PET-OMAD-S+D3(BJ) (machine-learned potential) gives chalcopyrite AgGaSe2 (+2.4% uniaxial deformation along [110], cell otherwise fixed) an E_strained − E_unstrained of 4.115 meV per atom and a uniaxial tensile stress (negative in compression) of 2.234 GPa.
vdW-DF2 gives Ru2RhNiAl4 (Pmm2) (-3% [100] uniaxial strain) an E_strained − E_unstrained of 9.532 meV per atom and a uniaxial tensile stress (negative in compression) of -7.160 GPa.
DFT-r2SCAN gives Al6Si5 (R-3c) (-2.4% biaxial strain parallel to (0001)) an E_strained − E_unstrained of 12.18 meV per atom and an average in-plane normal stress (+ tensile, − compressive) of -4.319 GPa.
SevenNet-0 (machine-learned potential) gives trigonal BaSi2 (P-3m1) (-1.5% biaxial strain parallel to (10-10)) an E_strained − E_unstrained of 0.853 meV per atom and an average in-plane normal stress (+ tensile, − compressive) of -0.328 GPa.
r²SCAN+D3(BJ) predicts that antiferroelectric KCN (+6.75% shear deformation between [001] and [100]) has an E_strained − E_unstrained of 1.339 meV per atom and a stress in shear of 0.348 GPa.
DFT-PBEsol gives HfSn2O6 (P-31m) (+2.4% uniaxial deformation along [0001], cell otherwise fixed) an E_strained − E_unstrained of 4.951 meV per atom and a uniaxial tensile stress (negative in compression) of 5.409 GPa.
PET-OMAD-S (machine-learned potential) gives MgCd2Se3 (Cmc21) (+2% biaxial strain parallel to (001)) an E_strained − E_unstrained of 5.098 meV per atom and an average in-plane normal stress (+ tensile, − compressive) of 1.502 GPa.
DFT-r2SCAN predicts that Sr2ZrTiO6 (C2/m) (biaxially strained by +1.6% in the (001) plane, cell otherwise fixed) has an E_strained − E_unstrained of 7.918 meV per atom and an average in-plane normal stress (+ tensile, − compressive) of 5.934 GPa.